compound & symmetry & system & method & remark & result \\
\hline
CH₃C(O)CHCCH₂* → CH₃CCHCCH₂* + O* step on the Si-terminated PtSi(011) slab (axes b < a < c) & - & - & optB88-vdW//rev-vdW-DF2 & not checked against measurements; the surface itself rearranges & reaction energy (each species adsorbed separately) -0.20 eV \\
(2×2) phase of fcc-site O on Ir(111) at 1/4 ML coverage & - & surface Ir atom (bonded to 9 Ir, and to Cl of the adsorbate; 1.2 Å below the adsorbate-free surface's top heavy atom) beside reacted HCl (split into Cl (on Ir) and H (on Ir)), areal coverage of 0.98 per square nanometer & PBEsol ΔSCF on r2SCAN+rVV10 geometries & other products may be lower & core-level Ir 4f7/2 binding energy (from the Fermi level, calibrated to one measured line) 60.60 eV; core-level Ir 4f7/2 binding-energy shift (relative to the substrate's own line) -0.20 eV \\
H-terminated Si(111) (one H per surface Si atom) & - & etch step (*Si)Si(OH)3 + H2O(g) + H2O(g) → *SiH + H2O(g) + Si(OH)4(g) (H2O breaking the last Si-Si back bond, with a second H2O as the proton's relay; once the site has reacted with 2 H2O), in-plane cell area of 1.15 nm² & HSE06-D3(BJ)//r2SCAN+rVV10 with a CCSD(T) cluster correction & r2SCAN+rVV10 missed its lab check on barriers & activation barrier (from an intermediate) 1.48 eV; transition-state energy (relative to the separated reactants) 0.40 eV \\
α-quartz SiO₂ & P3₂21 & Cuᵢ-B_Si pair, charge -1, spin 1/2, about C2 symmetry, nucleus: O with 2 Si at 1.61 to 1.62 Å, 4.61 Å from the atom with the most spin, mean of 2 alike & r2SCAN on HSE06 geometries & this charge is never the stable one; in a test radical the isotropic part was over 25% off the all-electron value & isotropic ¹⁷O hyperfine coupling a -5.16 MHz; axial ¹⁷O hyperfine coupling b (A∥ = a + 2b) -1.28 MHz \\
wurtzite GaN with Mg on 12.5% of the cation sites and Hf on 12.5% of the cation sites & - & stress-free, one quasi-random Ga36Mg6Hf6N48 cell & r2SCAN+rVV10 & - & mean Born effective charge of N (perpendicular to c) -2.67 e; mean Born effective charge of N (along c) -2.85 e \\
gas-phase ion-pair formation e⁻ + InH2(hmds) → InH(hmds)⁺ + H⁻ + e⁻ & - & hmds: bis(trimethylsilyl)amido & ωB97M-V//ωB97X-D3(BJ) & not checked against measurements & thermochemical threshold energy at 0 K 8.13 eV \\
non-crystalline Si₃N₄ & - & reaction Si-N + NH3 → Si-NH2 + H-N of one molecule with one Si-N bond, representative scissile bond of 1.84 Å, attacked Si center 4-fold coordinated by N, departing N 3-fold by Si, angled 102° and 118° from that bond & rev-vdW-DF2 on r2SCAN+rVV10 geometries & barely checked against measurements; a learned potential made the glass; other bonds change too; probably about 0.2 eV too low, to judge by coupled cluster on molecules; the highest of 2 saddles; a higher saddle may lie on the way & transition-state energy (relative to the free gas and the empty glass) 2.36 eV \\
Ge(100) (2×1) reconstructed surface with every dimer atom capped by one H & - & SiH3Cl adsorbed, 1.28 nm² surface unit cell, gas-phase pressure of 10 Pa & transition-state theory on r2SCAN+rVV10 & not checked against measurements & log10 of the equilibrium fractional coverage by the intact molecule, ignoring reactions (250 °C) -9.2 \\
the gas-phase dissociative electron attachment e⁻ + Ru(allyl)I(CO) → Ru(allyl)(CO)⁻ + I & - & - & PBE0-D3(BJ)//ωB97X-D3(BJ) & not checked against measurements; a ground state's spin is unsure & thermochemical threshold energy at 0 K 1.98 eV \\
reaction CCHC* → CHC* + C* on Ru(0001) precovered with 3.9 CO per nm² & - & A = 1.02 nm² & RPBE//rev-vdW-DF2 & not checked against measurements & reaction energy (each species adsorbed separately) -0.07 eV \\
antipolar Pbca-Hf₀.₅Zr₀.₅O₂ with 3.12% of the host cations replaced by yttrium and 3.12% by tantalum & - & fully relaxed Hf₁₅Zr₁₅YTaO₆₄ supercell, one special quasi-random structure & r2SCAN+rVV10 & not checked against measurements & energy relative to the polar Pca21 phase -17.1 meV per formula unit \\
α-Al₂O₃ & - & Ge_Al, under the most favourable growth conditions for the dopant, Δμ_Ge = 0 eV and Δμ_Al = -4.1 eV relative to the elemental phases & r2SCAN with HSE06 band edges & not checked against measurements & formation energy with Fermi level at valence band top (charge +1) -3.10 eV; formation energy with Fermi level at valence band top (charge 0) 2.77 eV; formation energy with Fermi level at valence band top (charge -1) 8.17 eV; formation energy with Fermi level at valence band top (charge -2) 16.10 eV; formation energy with Fermi level in mid gap 0.95 eV \\
otherwise bare Ge(001)-2×1 with one P atom paired with the first atom in its dimer & - & reaction H* + H* → H2(g) (recombinative desorption) at neighbouring atoms of two dimers in one row (Ge-H and Ge-H), surface supercell of 2.56 nm² & transition-state theory on rev-vdW-DF2//r2SCAN+rVV10 & r2SCAN+rVV10 missed its lab check on barriers & log10 of the rate constant of crossing the barrier in s⁻¹ (300 °C) 2.3; log10 of the rate constant of crossing the barrier in s⁻¹ (400 °C) 3.9; log10 of the rate constant of crossing the barrier in s⁻¹ (500 °C) 5.2 \\
SiI₃CH₃/C49-TiSi₂(021) (Si-terminated, a < c < b) & - & - & rev-vdW-DF2 & this method missed its lab check on binding energies & harmonic free energy of adsorption at 10 Pa (200 °C) 0.75 eV; harmonic free energy of adsorption at 10 Pa (300 °C) 1.02 eV; harmonic free energy of adsorption at 10 Pa (400 °C) 1.29 eV \\
amorphous In-Zn oxide (In:Zn = 1:5) & - & O atom (neighbours Zn at 1.95 Å (which has 4 O), Zn at 1.96 Å (4 O), Zn at 1.96 Å (3 O), Zn at 2.08 Å (4 O); 2.51 Å from the defect) at interstitial H (charge 0; as H on metal; nearest metals Zn at 1.7 Å, Zn at 1.7 Å, Zn at 2.4 Å, Zn at 2.7 Å and Zn at 2.8 Å) & HSE06 on r2SCAN geometries & a learned potential made the glass; this form is never the stable one in HSE06 & isotropic ¹⁷O hyperfine coupling -19.1 MHz; principal ¹⁷O hyperfine value (smallest in size) -5.2 MHz; principal ¹⁷O hyperfine value (middle in size) -5.5 MHz; principal ¹⁷O hyperfine value (largest in size) -46.6 MHz \\
gas-phase ion-pair formation e⁻ + Cu(acac)(PH3) → Cu(acac)⁻ + PH3⁺ + e⁻ & - & acac: acetylacetonato & r2SCAN-D4//ωB97X-D3(BJ) & not checked against measurements & thermochemical threshold energy at 0 K 10.83 eV \\
a-InGaZnO₄ (low density, 5.24 g/cc) & - & O atom (bonded to 3 In and 1 Ga; 3.50 Å from the defect) at an O vacancy (charge +2; the missing O was bonded to 2 Ga and 1 Zn; nearest metals Zn at 2.3 Å, Ga at 2.5 Å, Ga at 2.7 Å, In at 3.3 Å and Ga at 3.8 Å) & DFT-r2SCAN & such values missed their lab check; a learned potential made the glass; includes a lasting rearrangement of the glass & quadrupole coupling C_Q of ¹⁷O -2.51 MHz; field-gradient asymmetry η 0.72 \\
zinc-blende SiGe & - & Se_Si, alloy with ordered site occupancies, energetically preferred defect structure taken separately for each charge & DFT-HSE06 & not checked against measurements & relaxation volume (charge +2, Fermi level at the valence band top) 9.5 Å³; relaxation volume (charge +2, Fermi level at the conduction band bottom) 3.9 Å³; slope of the formation energy with tensile biaxial strain in the (001) plane (charge +2, Fermi level at the valence band top) -66 meV/%; slope of the formation energy with tensile strain under uniaxial stress along [110] (charge +2, Fermi level at the valence band top) -31 meV/% \\
gas-phase dissociative ionization e⁻ + SiCl3(OSiMe3) → SiCl3 + OSiMe3⁺ (rearranged) + 2 e⁻ & - & - & B2GP-PLYP-D3(BJ)//ωB97X-D3(BJ) & not checked against measurements & thermochemical threshold energy at 0 K 11.84 eV \\
Mg-doped polar orthorhombic ZrO₂ (Pca2₁) with Mg on 3.12% of cation sites and charge-compensating vacancies on 1.56% of O sites & - & (001)-oriented film at +2% epitaxial strain, biaxial, one Zr₃₁MgO₆₃ special quasirandom structure, uniform switching in which polar layers become spacers and vice versa & DFT (LDA) & the same calculation in r2SCAN+rVV10 missed its lab check; real films switch at far lower fields & intrinsic coercive field from the path's steepest slope (forward) 31.9 MV/cm; intrinsic coercive field from the path's steepest slope (backward) 22.2 MV/cm \\
interstitial H near the interface of amorphous Al2O3 on amorphous In3GaZn2O8 & - & 2.5 Å into the amorphous In3GaZn2O8 from interface 1, bonded to 1 O at charge +1, bonded to 1 O at charge -1, Fermi level at the VBM of amorphous In3GaZn2O8, against H2 molecules & DFT-HSE06 & one site in one model; not checked against measurements & formation energy (charge +1) -3.29 eV \\
single Mn adatom on 1L-WSe₂ & - & - & DFT-PBEsol & the same calculation in r2SCAN+rVV10 missed its lab check on metal adatoms & adsorption energy from the free atom (negative if bound) -0.799 eV \\
initially bare NiSi(010), in the setting Pnma, whose b is the shortest axis, after adsorbing 7.1 Cl per nm² & - & reaction Cl(g) → Cl(surface), 1.13 nm² cell & rev-vdW-DF2//r2SCAN+rVV10 & not checked against measurements; a rebuilt layer, which a real surface needn't reach; the starting surface has a lower form & mean reaction energy (from zero up to this coverage) -3.42 eV \\
oxygen vacancy (V_O) in amorphous gallium zinc oxide with Ga:Zn = 1:2 & - & - & DFT-HSE06 & a learned potential made the glass; probably too shallow; leaves out levels buried in the valence band & standard deviation over sites of the filled Kohn-Sham defect level (charge 0) 0.34 eV \\
the reaction MoOCl2* → MoCl2* + O* on Si-terminated hexagonal MoSi2(10-11) & - & - & rev-vdW-DF2 & - & Mo-O distance in the transition state (breaking bond) 2.75 Å; magnitude of the transition state's imaginary frequency (rigid slab) 122 cm-1; net Bader charge on the adsorbate in the transition state -1.98 e; zero-point correction to the forward barrier -0.02 eV \\
surface reaction CCC_ads → C2_ads + C_ads over Rh(111) & - & - & RPBE//rev-vdW-DF2 & the barrier may be too low, as DFT didn't follow the whole path & activation barrier from the adsorbed reactant 1.19 eV \\
amorphous indium gallium zinc oxide with an atomic ratio of In:Ga:Zn = 3:1:2 & - & In atom (neighbours O at 2.15, 2.16, 2.20, 2.26 and 2.27 Å; H at 1.78 Å; nearest metal Ga at 3.13 Å; 1.78 Å from the defect) at interstitial H (charge -1; as H on metal; nearest metals In at 1.8 Å, Zn at 1.8 Å, In at 2.8 Å, Zn at 2.8 Å and Zn at 3.0 Å) & HSE06 ΔSCF on r2SCAN geometries & not checked against measurements; a learned potential made the glass; usually not the lowest form at this charge; includes a lasting rearrangement of the glass; without the cell's charged background, about 0.2 eV higher per unit of positive charge & core-level In 3d binding-energy shift (relative to its element's mean in the defect-free film) -0.21 eV \\
Si-terminated TiSi(210) (lattice constants b < c < a) with adsorbed CNH & - & - & r2SCAN+rVV10//rev-vdW-DF2 & the same calculation in rev-vdW-DF2 missed its lab check & formation energy (against CH4(g), NH3(g) and H2(g)) 2.07 eV \\
zb-AlN:Be,Hf with Be on 16.7% and Hf on 16.7% of cation sites & - & fully relaxed Al₃₂Be₈Hf₈N₄₈ supercell, one special quasi-random structure & r2SCAN+rVV10 & - & mean Bader charge of Al 2.49 e; mean Bader charge of Hf 2.29 e; mean Bader charge of Be 1.73 e; mean Bader charge of N -2.33 e \\
gas-phase dissociative ionization e⁻ + WCp(NO) → WCp + NO⁺ + 2 e⁻ & - & - & B2GP-PLYP-D3(BJ)//ωB97X-D3(BJ) & not checked against measurements; a ground state's spin is unsure; a structure keeps a stray imaginary mode & thermochemical threshold energy at 0 K 13.02 eV \\
gaseous GaMe2(OAc) & - & name: (acetato)dimethylgallium & binary-encounter-Bethe (BEB) theory on Hartree-Fock orbitals with an ωB97M-V threshold & not checked against measurements & electron-impact ionization rate coefficient (Maxwellian electrons, kT = 2 eV) 2e-16 m³/s; electron-impact ionization rate coefficient (Maxwellian electrons, kT = 3 eV) 1.9e-15 m³/s; electron-impact ionization rate coefficient (Maxwellian electrons, kT = 5 eV) 1.5e-14 m³/s; electron-impact ionization rate coefficient (Maxwellian electrons, kT = 10 eV) 8.9e-14 m³/s \\
gaseous InCl2(NMe2)⁺ & - & doublet, cation of: dichloro(dimethylamido)indium & ωB97X-D3(BJ) & - & zero-point energy 2.258 eV \\